## CrB-type NiB (010)/cubic NdB6 (111) interface
r²SCAN+rVV10 results
work of interfacial separation: 2.08 J/m^2
minimum distance across the interface d_min: 1.86 Å
contact potential difference Φ(NiB) − Φ(NdB6): 1.00 eV

## hexagonal YCu5 (0001)/trigonal PtSe2 (0001) interface
r²SCAN+rVV10 results
work of interfacial separation: 1.54 J/m^2
minimum distance across the interface d_min: 2.32 Å
contact potential difference Φ(YCu5) − Φ(PtSe2): -0.82 eV

## P63/mmc BN(0001) on Fm-3m K2S(111)
r²SCAN+rVV10 results
work of interfacial separation: 0.23 J/m^2
minimum distance across the interface d_min: 3.08 Å
interfacial dipole energy: 0.07 eV

## monoclinic Pt5Se4 (10-2)/rhombohedral Bi (0001) interface
r²SCAN+rVV10 results
work of interfacial separation: 0.82 J/m^2
minimum distance across the interface d_min: 2.71 Å
contact potential difference Φ(Pt5Se4) − Φ(Bi): 1.13 eV

## orthorhombic Ag2SO4 (011)/rhombohedral NaTmS2 (10-14) interface
r²SCAN+rVV10 results
work of interfacial separation: 1.01 J/m^2
minimum distance across the interface d_min: 2.17 Å
interfacial dipole energy: 0.64 eV

## Cu (001)/4H-type SiC (10−10)
r²SCAN+rVV10 results
remark: this method failed its lab check
work of separation (WoS): 2.94 J/m^2
Wad (capped at 2γ_metal): 2.94 J/m^2
contact angle (CA): 63 °
lab value: Cu on SiC: work of adhesion 0.036 J/m² (ceramic, 1408 K, liquid metal, hot-pressed SiC, sessile drop contact angle)

## Td-WTe2 (001)/cubic ScAl3 (100) interface
r²SCAN+rVV10 results
work of interfacial separation: 0.70 J/m^2
minimum distance across the interface d_min: 2.83 Å
contact potential difference Φ(WTe2) − Φ(ScAl3): 0.68 eV

## P21/c La2SiO5(010) on Pnma BiF3(100)
r²SCAN+rVV10 results
work of interfacial separation: 0.96 J/m^2
minimum distance across the interface d_min: 2.12 Å
interfacial dipole energy: -1.25 eV